First-principles data

We ran PET-MAD-S 1.6 (machine-learned potential) on orthorhombic La₄RhCu₃ in No. 25 and found that its lowest optical phonon frequency at Γ (imaginary shown as negative) is 10.49 cm⁻¹.
When Sr2RuPd3Ga4 in P-4m2 is calculated with DFT (r2SCAN), the calculated E_gap is 0.00 eV.
When tetragonal NiCu₃Al in No. 107 (under 5 GPa pressure) is calculated with vdW-DF-cx, the density of states N(E) averaged over approximately EF ± 0.2 eV is 0.425 states/eV per atom.
We ran DFT (LDA) on orthorhombic Fe₃Co₄Ni₅ in No. 25 and found that its magnetic moment per atom is 1.38 μ_B/atom.